{"compound": "amorphous Ga2O3", "system": "Ga atom (neighbours O at 1.90, 1.90, 1.92, 1.99 and 2.00 Å; nearest metal Ga at 2.84 Å; 3.65 Å from the defect) at an O vacancy (charge +1; the missing O was bonded to 3 Ga; nearest metals Ga at 1.7 Å, Ga at 2.1 Å, Ga at 2.4 Å, Ga at 2.6 Å and Ga at 3.3 Å)", "method": "DFT (r2SCAN)", "remark": "not checked against measurements; a learned potential made the glass; this method's Ga and In couplings were 30 to 70% too small in two measured radicals; the isotropic part lacks core polarization; this form is never the stable one in HSE06", "Ga-69 isotropic HFCC [MHz]": 37.9, "⁶⁹Ga principal hyperfine coupling (smallest in magnitude) [MHz]": 36.2, "intermediate-magnitude ⁶⁹Ga A-tensor principal component [MHz]": 36.6, "largest-magnitude principal value of the ⁶⁹Ga hyperfine tensor [MHz]": 40.8}
{"compound": "a-InGaZnO4", "system": "Ga atom (neighbours O at 1.84, 1.85, 1.88 and 1.88 Å; H at 2.18 Å; nearest metal Zn at 2.85 Å; 2.18 Å from the defect) at interstitial H (charge 0; as H on metal; nearest metals Zn at 1.7 Å, Ga at 2.2 Å, Zn at 2.8 Å, Ga at 2.8 Å and Ga at 3.0 Å)", "method": "LAK on r2SCAN geometries", "remark": "a learned potential made the glass; the isotropic part lacks core polarization; this form is never the stable one in HSE06", "Ga-69 isotropic HFCC [MHz]": -73.2, "⁶⁹Ga principal hyperfine coupling (smallest in magnitude) [MHz]": -67.3, "intermediate-magnitude ⁶⁹Ga A-tensor principal component [MHz]": -75.3, "largest-magnitude principal value of the ⁶⁹Ga hyperfine tensor [MHz]": -76.9}